stack of monoclinic HfO2(001) between TaC(001) electrodes, at interface 1 / HSE06 (remark: one small model of the interface; this method failed its lab check on electron barriers) / valence band offset between the electrode Fermi level and the oxide VBM 4.82 eV
amorphous Al₂O₃ between (110)-oriented tungsten electrodes, at interface 1 / r2SCAN (remark: one small model of the interface; the same calculation in HSE06 failed its lab check on electron barriers) / valence band offset between the electrode Fermi level and the oxide VBM 3.23 eV
amorphous SiO₂ sandwiched between W(110) electrodes, with extra oxygen at an areal density of 1.8 atoms/nm², at interface 1 / HSE06 (remark: one small model of the interface; this method failed its lab check on electron barriers) / valence band offset between the electrode Fermi level and the oxide VBM 4.65 eV
amorphous Al₂O₃ between (111)-oriented platinum electrodes, at interface 2 / PBEsol (remark: one small model of the interface; the same calculation in HSE06 failed its lab check on electron barriers) / valence band offset between the electrode Fermi level and the oxide VBM 1.96 eV
metal–insulator–metal stack of a-Al₂O₃ between TaN(001) electrodes, with 4.8 more O atoms per nm², at interface 1 / r2SCAN (remark: one small model of the interface; the same calculation in HSE06 failed its lab check on electron barriers) / valence band offset between the electrode Fermi level and the oxide VBM 3.16 eV
stack of monoclinic HfO2(010) between TiN(001) electrodes, at interface 2 / r2SCAN (remark: one small model of the interface; the same calculation in HSE06 failed its lab check on electron barriers) / valence band offset between the electrode Fermi level and the oxide VBM 3.79 eV
a stack of amorphous Al2O3 between TiN(001) electrodes, interface 1 / r2SCAN (remark: one small model of the interface; the same calculation in HSE06 failed its lab check on electron barriers) / valence band offset between the electrode Fermi level and the oxide VBM 4.07 eV
stack of orthorhombic Hf0.5Zr0.5O2 between W(001) electrodes, at interface 2 / LAK (remark: one small model of the interface; the same calculation in HSE06 failed its lab check on electron barriers) / valence band offset between the electrode Fermi level and the oxide VBM 3.28 eV